{"formula": "amorphous Al2O3 with 7.2 OH groups/nm²", "case": "O atom (bonded to C, and to Al of the surface; accepting an H bond from O) of intact adsorbed 2,2,6,6-tetramethyl-3,5-heptanedione (enol), adsorbed at an areal density of 0.45/nm²", "xc": "PBEsol ΔSCF on r2SCAN+rVV10 geometries", "remark": "not checked against measurements; one small patch, and a learned potential made the glass; the surface is metastable, as it has a lower form", "core-level O 1s binding-energy shift (relative to O bonded to C in gaseous Hthd) [eV]": 0.50}
{"formula": "SiO2/Si(110)", "case": "O atom (bonded to 2 Si at 1.62 to 1.64 Å with an angle of 135°; 3.7 Å from the defect's centre; 0.2 Å into the amorphous SiO2 from the interface) at interstitial H (charge +1; 1.7 Å into the Si from the interface) in a stack", "xc": "HSE06 ΔSCF", "remark": "atoms' shifts narrowly missed their lab check; one small model of the interface", "O 1s core-level shift (CLS) referenced to the same atom in the defect-free cell [eV]": 0.63}
{"formula": "amorphous In-Ga mixed oxide with a molar In-to-Ga ratio of 2:1", "case": "O atom (neighbours In at 2.06 Å (which has 6 O), In at 2.06 Å (7 O), In at 2.08 Å (6 O)), pristine, quenched model 7", "xc": "r2SCAN ΔSCF", "remark": "not checked against measurements; a learned potential made the glass", "ΔE_B(O 1s) with respect to the pristine-film O average [eV]": -0.55}
{"formula": "Si4O5N2/Si(001)", "case": "O atom (bonded to 2 Si at 1.61 to 1.63 Å with an angle of 158°; 2.5 Å from the defect's centre; 0.6 Å into the amorphous Si4O5N2 from the interface) at a regular Si-Si bond with added F (charge +1; 0.9 Å into the Si from the interface) in a stack", "xc": "r2SCAN ΔSCF on HSE06 geometries", "remark": "atoms' shifts narrowly missed their lab check; one small model of the interface", "O 1s core-level shift (CLS) referenced to the same atom in the defect-free cell [eV]": 0.71}
{"formula": "HfO2/SiO2/Si(001)", "case": "O atom (bonded to 3 Hf at 2.02 to 2.35 Å; 1.8 Å from the defect's centre; 4.9 Å into the amorphous HfO2 from the SiO2/HfO2 interface nearest the channel's lower face) at an O vacancy (charge +2; 4.5 Å into the amorphous HfO2 from the SiO2/HfO2 interface nearest the channel's upper face) in a stack", "xc": "r2SCAN ΔSCF on HSE06 geometries", "remark": "atoms' shifts narrowly missed their lab check; one small model of the interface; includes a wider rearrangement of the stack; a final state kept from drawing electrons into an empty level; includes this model's interface dipole", "O 1s core-level shift relative to the mean binding energy inside the defect-free amorphous SiO2 on the channel's upper face [eV]": -1.66}
{"formula": "amorphous In-Ga-Zn oxide (In:Ga:Zn = 4:1:1)", "case": "O atom (of a hydroxyl; neighbours In at 2.11 Å (which has 6 O), In at 2.29 Å (6 O), In at 2.38 Å (6 O); H at 0.980 Å; 0.98 Å from the defect) at interstitial H (charge +1; as a hydroxyl; nearest metals In at 2.4 Å, In at 2.6 Å, In at 2.7 Å, Ga at 2.8 Å and Ga at 2.8 Å)", "xc": "LAK ΔSCF on r2SCAN geometries", "remark": "a learned potential made the glass; includes a lasting rearrangement of the glass; without the cell's charged background, about 0.2 eV higher per unit of positive charge", "ΔE_B(O 1s) with respect to the pristine-film O average [eV]": 1.26}
{"formula": "amorphous In2O3 with an amorphous HfO2 overlayer", "case": "O atom (bonded to 1 H at 0.97 Å and 2 In at 2.10 to 2.22 Å; bonded to the added H; 5.8 Å into the amorphous In2O3 from the interface) at an O vacancy with added 2 H (charge +4; 5.2 Å into the amorphous In2O3 from the interface) in a stack", "xc": "HSE06 ΔSCF", "remark": "atoms' shifts narrowly missed their lab check; one small model of the interface; includes a wider rearrangement of the stack; an unsure alignment; the passivant doesn't stay bonded at the defect", "O 1s core-level shift (CLS) referenced to the same atom in the defect-free cell [eV]": 1.71}
{"formula": "amorphous In-Ga mixed oxide with a molar In-to-Ga ratio of 1:2", "case": "O atom (neighbours Ga at 1.89 Å (which has 4 O), Ga at 1.89 Å (3 O), In at 2.18 Å (5 O); 2.8 Å from the defect) at interstitial H (charge -1; as H on metal; nearest metals Ga at 1.6 Å, Ga at 2.2 Å, Ga at 2.6 Å, In at 2.8 Å and Ga at 3.1 Å)", "xc": "r2SCAN ΔSCF", "remark": "not checked against measurements; a learned potential made the glass; usually not the lowest form at this charge; without the cell's charged background, about 0.2 eV higher per unit of positive charge", "ΔE_B(O 1s) with respect to the pristine-film O average [eV]": -0.13}
{"formula": "amorphous Al2O3 layer on beta-Ga2O3(-201)", "case": "O atom (bonded to 3 Ga at 1.88 to 1.91 Å; 2.7 Å from the defect's centre; 1.0 Å into the β-Ga2O3 from the interface) at interstitial H (charge -1; 1.1 Å into the amorphous Al2O3 from the interface) in a stack", "xc": "HSE06 ΔSCF", "remark": "atoms' shifts narrowly missed their lab check; one small model of the interface; the glass has partly ordered", "ΔE_B(O 1s) relative to the mean line in defect-free β-Ga2O3 [eV]": -0.91}
{"formula": "amorphous Ga-Zn mixed oxide with a molar Ga-to-Zn ratio of 1:1", "case": "O atom (of those within 4 Å) whose 1s level changes most at an O vacancy (charge 0)", "xc": "HSE06 ΔSCF on r2SCAN geometries", "remark": "not checked against measurements; a learned potential made the glass; some sites include a lasting rearrangement of the glass", "average O 1s chemical shift from the mean oxygen binding energy in the defect-free film (32 sites) [eV]": -0.10, "O 1s binding energy minus its mean over O atoms in the defect-free film, lowest of 32 sites [eV]": -1.17, "O 1s chemical shift with respect to the average O 1s binding energy in the defect-free film, highest of 32 sites [eV]": 0.76, "site-to-site variation (1σ) in the O 1s core-level shift across 32 sites [eV]": 0.47, "chemical shift of the O 1s binding energy with respect to its average in the defect-free film, averaged over the 10 O atoms bound to 2 Ga and 1 Zn [eV]": 0.00, "chemical shift of the O 1s binding energy with respect to its average in the defect-free film, averaged over the 6 O atoms bound to 2 Ga and 2 Zn [eV]": 0.22}
{"formula": "amorphous InGaZn4O7 with an amorphous HfO2 overlayer", "case": "O atom (bonded to 4 Hf at 2.01 to 2.80 Å; 2.6 Å into the amorphous HfO2 from the interface) in a stack", "xc": "HSE06 ΔSCF", "remark": "atoms' shifts narrowly missed their lab check; one small model of the interface", "O 1s BE shift (reference: mean peak position inside the amorphous HfO2 film) [eV]": -0.28}
{"formula": "cuprite cuprous oxide", "case": "pair made of O-site Cl and O-site Cl (Cl_O–Cl_O), charge 0, atom: O with 4 Cu at 1.81 to 2.03 Å, 2.0 Å from the defect", "xc": "HSE06 ΔSCF on r2SCAN geometries", "remark": "such values missed their lab check", "change in oxygen 1s binding energy from its perfect-crystal value [eV]": -0.66}